Calculated properties

Crystal, Case, Theory, Remark, "log10 of the reactive uptake coefficient at 300 °C, excluding site blocking by the layer"
step CH3CH2I* → CH2CH2I* + H* on COD-precovered Ru(0001) (1.3 COD/nm²), "1.59 nm² cell, cod: 1,5-cyclooctadiene", harmonic transition-state theory on RPBE//rev-vdW-DF2, "any barrier to entering the layer is left out; the saddle is mainly another motion than the bond's breaking; may be too fast, as any rise to the separated fragments isn't counted; a reactant or product has no intact minimum; further bonds break past the saddle", -2.5